{"compound": "Cd3As2O8", "space_group": "P-1", "method": "DFT-HSE06", "formation energy from the elements [eV/atom]": -1.32, "measured": "Cd3As2O8 (phase not stated): formation enthalpy -1934.3 kJ/mol, or -1.5421 eV/atom (298.15 K)"}